When a polar o-phase (Pca21) Hf₀.₅Zr₀.₅O₂ (001) film with 6 layers of metal ions and vacuum on both sides (polar axis c, Hf and Zr in alternate planes, 1×2 cell, with 2 × (OH⁻ added on the positive face and H⁺ added on the negative face), doped with 1 Ta for Hf and 1 N for O per 53 Å² cell, dopants in the outermost cation layer at the polarization's positive face) is calculated with r²SCAN on r²SCAN+rVV10 geometries (remark: the same calculation in r2SCAN+rVV10 missed its lab check; includes a lasting rearrangement of the host), the segregation energy from the film's middle (negative if favorable) is -1.452 eV per Ta.
We ran r²SCAN+rVV10 on an isolated slab of 6 cation layers cleaved from bulk rutile TiO₂ (P42/mnm) along the (110) plane (2×1 cell, bare, doped with 1 Ta for Ti and 1 N for O per 38 Å² cell, dopants in the outermost cation layer) (remark: this method missed its lab check) and found that its segregation energy from the film's middle (negative if favorable) is -0.370 eV per Ta.